First-principles data

According to vdW-DF-cx, Hf3S4Se2 (space group P3m1) has a me* of 0.53 mₑ.

According to optB88-vdW, tetragonal mercury monobromide (HgBr) (space group #139) (+1.6% uniaxial strain along [100]) has a me* of 0.34 mₑ.

According to PBEsol, rhombohedral GaAlSb2 (space group #160) (-1.5% uniaxial strain along [11-20]) (remark: doubtful: the gap is so narrow that the bands may be inverted) has a me* of 0.03 mₑ.

According to PBE, orthorhombic Pb2ZrSnO6 (space group #25) has a me* of 0.37 mₑ.

According to PBE+D3(BJ), CdZnCl4 (space group P2/m) has a me* of 0.37 mₑ.

According to PBE, orthorhombic Sn9Si3O16 (space group #21) (+3% biaxial strain in the (001) plane) has a me* of 0.53 mₑ.

At the PBE level, orthorhombic InGa4P5 (space group #44) (+3% uniaxial strain along [100]) shows a me* of 0.08 mₑ.

At the rev-vdW-DF2 level, monoclinic SiWO5 (space group #6) (+1.5% biaxial strain in the (001) plane, other dimensions held) (remark: doubtful) shows a me* of 2.43 mₑ.

At the PW91 level, orthorhombic AlGaB2N4 (space group #38) (+1% uniaxial strain along [001]) shows a me* of 0.48 mₑ.

At the PBE level, orthorhombic hafnium titanate (HfTiO4) (space group #47) (+6.75% shear strain between [100] and [010]) shows a me* of 0.93 mₑ.

At the PBEsol level, cubic K2TaNbO6 (space group #225) shows a me* of 0.38 mₑ.

At the optB88-vdW level, trigonal CsRbHfF6 (space group #156) shows a me* of 0.59 mₑ.

According to PBEsol, tetragonal SrPbHf2O6 (space group #123) (remark: doubtful) has a me* of 0.46 mₑ.

At the LDA level, NaCrSe2 (space group R-3m) shows a me* of 0.34 mₑ.

At the revPBE level, orthorhombic Y3BiO4Se2 (space group #38) (-0.5% biaxial strain in the (010) plane) shows a me* of 0.91 mₑ.

According to PBE, monoclinic Mg2GeSiO6 (space group #9) (+3.6% uniaxial strain along [010], other dimensions held) has a me* of 0.44 mₑ.

According to PBE, cubic Pb2HfTiO6 (space group #225) (remark: doubtful) has a me* of 0.81 mₑ.

According to PBE, Cd2ZnSe3 (space group I-4m2) (-2% biaxial strain in the (001) plane) has a me* of 0.06 mₑ.

At the PBEsol level, beta-K2SO4-type dibarium silicate (at 1.5 GPa) shows a me* of 0.68 mₑ.

At the rev-vdW-DF2 level, a nanosheet of InGaSe2 (-0.75% biaxial strain in its plane) shows a me* of 0.16 mₑ.

At the optB88-vdW level, orthorhombic Hf3ZrO8 (space group #38) (+1.6% uniaxial strain along [100], other dimensions held) shows a me* of 0.94 mₑ.

According to PBE, Cd6Te5Se (space group P31m) (+2.4% biaxial strain in the (0001) plane, other dimensions held) has a me* of 0.04 mₑ.

At the LDA level, tetragonal Sr2TiSnO6 (space group #123) (+3.38% shear strain between [001] and [100]) (remark: doubtful) shows a me* of 1.58 mₑ.

At the r2SCAN level, trigonal trigermanium tetranitride (Ge3N4) (space group #159) (+2% biaxial strain in the (0001) plane, other dimensions held) shows a me* of 0.23 mₑ.